Simulation summary

- Zn4SeS3 [P-43m], Cd on Zn's site, an ordered alloy: r2SCAN with HSE06 band edges (remark: a further charge may be stable) only stable charge state q 0.00 e
- rhombohedral LaAlO3 [R-3c], Cu on Al's site, net spin 1 μB at charge -1 and 0 μB at charge -2: HISS (remark: such values missed their lab check) vertical excitation energy from the defect level to the CBM, initial charge state -2 2.53 eV, vertical PL energy, valence band hole captured by the defect at q = -2 3.63 eV
- H$_2$O$_2$ adsorbate on Si(111) with a complete Si–Cl termination layer, coverage 0.87 per nm², reacted: split into OH2 (unbound) and O (on Si), 1 O-O and 1 O-H bonds opened and 1 O-H bond formed: ωB97M-V//r2SCAN+rVV10 (remark: not checked against measurements; other products may be lower) ΔE$_{ads}$, reactive, from the gas phase (exothermic < 0) -4.52 eV
- near-interfacial V_O in an amorphous Y$_2$O$_3$/SiO$_2$ bilayer, both layers amorphous, 3-coordinated site (all Y) in amorphous Y$_2$O$_3$, 4.3 Å away from interface 1: TASK (remark: one site in one model; a lower structure may be missing; the same calculation in HSE06 missed its lab check) +2/+1 CTL referenced to the VBM of amorphous Y$_2$O$_3$ 3.28 eV
- GaP (F-43m) with Mg on 6.25% of the Ga sites (1.5×10²¹ cm⁻³), periodic array of neutral dopants, at the undoped r2SCAN lattice, no spin-orbit coupling: TASK on r2SCAN geometries (remark: not checked against measurements) doped-to-undoped band velocity ratio at the Fermi surface, corrected for supercell band folding 0.90, spectral weight of the unfolded band at the Fermi surface 84 %, Mg-projected weight of the band at E$_F$ 1.1 %, site-projected band weight at the Fermi surface (replaced atom, before doping) 1.7 %
- ordered Mg$_{0.5}$Zn$_{0.5}$O [Pmc2$_1$], tungsten substitutional on magnesium, alloy with ordered site occupancies: HSE (remark: a further charge may be stable) highest stable charge state 4 e, lower end of the stable charge-state range 0.00 e
- initially unpassivated 4H-SiC(11$\bar{2}$0) with 11.2 nm⁻² adsorbed F, reaction F(g) → F(surface), surface area of 1.07 nm² per cell: RPBE//r2SCAN+rVV10 (remark: r2SCAN+rVV10 missed its lab check on metals; a rebuilt layer, which a real surface needn't reach) average reaction energy from zero to this coverage -5.06 eV
- α-cristobalite SiO2(101) with 4.9 single silanols per nm², reaction O-Co(C5H5)* + NH3 → O-Co(NH2)* + CpH (co-reactant's ligand exchange; following O-H* + CoCp2 → O-Co(C5H5)* + CpH; the grafted Co is bonded to one O and one OH of the surface), 1.63 nm² cell: ωB97M-V//r2SCAN+rVV10 (remark: r2SCAN+rVV10 missed its lab check on barriers; a spin crossing wasn't calculated; the reference surface isn't in its lowest form) E$_a$ from the adsorbed state 2.04 eV, reverse reaction barrier relative to the adsorbed product state 0.30 eV, overall kinetic barrier for reaction and desorption (largest cumulative climb between any state and a later one) 2.23 eV
- amorphous multicomponent oxide with In, Ga and Zn cations in a mole ratio of 3:1:1, H atom (neighbours In at 1.84 Å (which has 5 O); nearest O at 2.74 and 2.79 Å; H at 2.05 Å) at an O vacancy holding two H (charge +2; as one H on metal and a hydroxyl; the missing O was bonded to 4 In; nearest metals In at 2.1 Å, In at 2.5 Å, In at 2.6 Å, In at 3.1 Å and In at 3.7 Å): r²SCAN (remark: such values missed their lab check, which had only other elements; a learned potential made the glass) ²H quadrupolar coupling constant (C_Q) 0.037 MHz, quadrupole asymmetry parameter η 0.21
- In on Hf's site near the interface of amorphous HfO2 on amorphous In2O3, 5.4 Å into the amorphous HfO2 from interface 1, at a site bonded to 7 O: TASK (remark: one site in one model; includes a wider rearrangement of the stack; involves a charge at which the stack's own anions bond to each other; the same calculation in HSE06 missed its lab check) Hubbard U of the defect level, U_eff, with q = 0 as the middle charge state -0.84 eV
- SiH3SiH2 adsorbed on Si-terminated IrSi(011) (axes b < a < c) precovered with 4.4 PF3 per nm², in-plane cell area 1.57 nm²: rev-vdW-DF2 (remark: this method missed its lab check on clean surfaces; the surface itself rearranges; a bond is so stretched that an adsorbate may be little more than its pieces) reaction energy of formation from gaseous SiH$_4$ and gaseous H$_2$ -0.49 eV
- reaction 3 NiSi(s) + Ni(PF3)4(g) → 2/3 Ni5P4(s) + 2/3 NiP2(s) + 3 SiF4(g): RPBE//rev-vdW-DF2 (remark: this method missed its lab check, putting depositions too far uphill) thermodynamic driving force as ΔG of reaction at 200 °C, each gas at 1 bar -9.62 eV, thermodynamic driving force as ΔG of reaction at 300 °C, each gas at 1 bar -9.87 eV, thermodynamic driving force as ΔG of reaction at 400 °C, each gas at 1 bar -10.10 eV